First-principles data

Crystal & Case & Functional & Remark & Vacuum-aligned HOMO level of the starting slab [eV] & LUMO level of the slab before the etch step (E$_{vac}$ = 0) [eV] & Highest occupied energy level of the slab relative to vacuum after the reaction step and removal of any gaseous product [eV] & Slab LUMO energy vs. vacuum after reaction, with any gas-phase product removed [eV] \\
\hline
α-cristobalite SiO$_2$(101) with 4.9 NH$_2$ per 100 Å² & etch step (*O)3Si(NH2) + HF(g) → (*O)3SiF + NH3(g) (HF replacing NH2), computational cell spanning 1.63 nm² in the surface plane & r²SCAN+rVV10 & the surface is metastable, as it has a lower form & -5.93 & -0.50 & -5.96 & -0.71 \\